Calculated properties

Compound & Symmetry & System & Functional & Remark & Result \\
\hline
cubic gold & Fm-3m, #225 & Al substituting for Au at the (111) coherent twin boundary & r2SCAN (VASP) & - & Bader charge of Al (on the site nearest the fault plane) 1.8 e; shortest Al-Au distance (on the site nearest the fault plane) 2.866 Å; displacement of Al off its site (on the site nearest the fault plane) 0.00 Å; Bader charge of Al (far from the fault) 1.8 e; shortest Al-Au distance (far from the fault) 2.863 Å; displacement of Al off its site (far from the fault) 0.00 Å \\
bare monoclinic HfO2(001) & - & Al atom (bonded to O and 2 C, and to O of the surface) of intact adsorbed AlMe2(OiPr), coverage 0.95 per nm² & r2SCAN on r2SCAN+rVV10 geometries & the surface is metastable, as it has a lower form; at best metastable, as a reacted form is lower; a bond of the surface opens & Bader charge of Al (ground state) 2.37 e; Bader charge of Al (with the core hole, counting its charge) 2.57 e; adsorbate's gain of Bader electrons with the core hole (which overstates the charge transfer) 0.22 \\
adsorbate-free Al (111) facet & - & surface Al atom (bonded to 7 Al, and to Cl and W of the adsorbate; 0.3 Å above the adsorbate-free surface's top heavy atom) beside the adsorbed product of the step WCl5 → WCl4* + Cl*, coverage = 0.91/nm2 & r2SCAN on r2SCAN+rVV10 geometries & the product may have lower forms & Bader charge of Al (ground state) 0.80 e; Bader charge of Al (with the core hole, counting its charge) -0.44 e \\
hexagonal hafnium diboride & P6/mmm, #191 & Al interstitial migration & DFT-r2SCAN & - & Bader charge of Al (at the transition state) 1.79 e; magnetic moment of Al (at the transition state) 0 μB; relaxation volume (at the transition state) 19.7 Å³; shortest Al-B distance (at the transition state) 1.92 Å; shortest Al-Hf distance (at the transition state) 2.18 Å \\
w-aluminum nitride & - & Ca–vacancy complex (Ca_Al–Vac_N), charge -2, atom: Al with 3 N at 1.92 to 1.98 Å, 1.9 Å from the defect & DFT-r2SCAN & the vacancy's electrons may be shared out unevenly & Bader charge of Al (ground state) 1.19 e; change in the Bader charge of Al (from the perfect crystal) -1.21 e \\
bare amorphous Al2O3 & - & surface Al atom (bonded to 4 O; 2.4 Å below the adsorbate-free surface's top heavy atom) beside intact adsorbed ZnEt2, coverage 0.90 per nm² & r2SCAN on r2SCAN+rVV10 geometries & one small patch, and a learned potential made the glass; at best metastable, as a reacted form is lower; a bond of the surface opens & Bader charge of Al (ground state) 2.48 e; Bader charge of Al (with the core hole, counting its charge) 2.93 e \\
wurtzite gallium nitride & P6₃mc, #186 & Al–Sn complex (Al_Ga–Sn_Ga), charge +1, atom: Al with 4 N at 1.87 to 1.91 Å, part of the defect & DFT-r2SCAN & - & Bader charge of Al (ground state) 2.41 e \\
rhombohedral lanthanum aluminate & - & N–Si complex (N_O–Si_Al), charge 0, atom: Al with 5 O at 1.91 to 1.94 Å and 1 N at 1.95 Å, 2.0 Å from the defect & DFT-r2SCAN & - & Bader charge of Al (ground state) 2.51 e; change in the Bader charge of Al (from the perfect crystal) -0.01 e \\
tetragonal hafnium silicate & I4₁/amd, #141 & Al–H complex (Al_Si–Hᵢ), charge 0, atom: Al with 4 O at 1.70 to 1.80 Å, part of the defect & DFT-r2SCAN & - & Bader charge of Al (ground state) 2.46 e \\
bare RuAl (110) substrate & - & surface Al atom (bonded to 6 Ru and 4 Al, and to 2 C of the adsorbate; 0.2 Å below the adsorbate-free surface's top heavy atom) beside intact adsorbed (benzene)(1,3-cyclohexadiene)ruthenium, coverage = 1.00/nm2 & r2SCAN on r2SCAN+rVV10 geometries & partly dissociated, with a bond stretched by over 18%; at best metastable, as a reacted form is lower & Bader charge of Al (ground state) 2.05 e; Bader charge of Al (with the core hole, counting its charge) 0.76 e \\
hydroxyl-covered monoclinic ZrO₂(001) with a bridging OH density of 7.5 × 10¹⁴ cm⁻² & - & Al atom (in C4H10AlO; bonded to O and C, and to 3 O of the surface) of the adsorbed product of the step O-H* + AlMe2(OiPr) → O-AlMe(OiPr)* + CH4, coverage = 0.93/nm2 & r2SCAN on r2SCAN+rVV10 geometries & the product may have lower forms & Bader charge of Al (ground state) 2.44 e; Bader charge of Al (with the core hole, counting its charge) 2.75 e; adsorbate's gain of Bader electrons with the core hole (which overstates the charge transfer) 0.32 \\
Si0.5Ge0.5(100), with OH on each dimer's Si and H on its Ge, on alternate sides of the row & - & Al atom (bonded to 3 Cl, and to O of the surface) of intact adsorbed AlCl3, coverage 0.82 per nm² & r2SCAN on r2SCAN+rVV10 geometries & one random arrangement of the alloy & Bader charge of Al (ground state) 2.41 e; Bader charge of Al (with the core hole, counting its charge) 2.65 e; adsorbate's gain of Bader electrons with the core hole (which overstates the charge transfer) 0.17 \\